Calculations on CuHgTeI (Pmma) with HSE06+D3 yield a calculated smallest valence-to-conduction band separation at the same k-point of 2.02 eV, a ρ of 7.15 g cm⁻³ and an energy relative to competing phases of 38 meV atom⁻¹.